Calculations on ScAlO$_{3}$ (scandium aluminate) (#161) with r2SCAN yield a formation energy of -3.54 eV/atom.